Simulation summary

With DFT-PBEsol, we obtain for the niobium nickel selenide NbNi$_{2}$Se$_{3}$ [P2$_{1}$/m, #11] a share of the equilibrium shape on its main form of face of 84 %, a flatness of the equilibrium shape of 10.61 and an elongation of the equilibrium shape of 1.45.
With r2SCAN+U, we obtain for a neutral O vacancy in MnAl2O4 spinel [Fd-3m] a change of the net moment by a vacancy of 0.00 μB.
Calculations on intermetallic FeCuAl [P4/nmm, #129] with r2SCAN+rVV10 yield a density of 6.63 g/cm³, an energy above competing phases of 27 meV/atom, a cohesive energy of 4.47 eV/atom and a states at Fermi level of 0.43 per eV per atom.
Calculations on Ag$_{16}$In$_{8}$Al$_{8}$OSe$_{31}$ [P1, #1] with DFT-r2SCAN yield a magnetic moment of 0.00 μB/atom.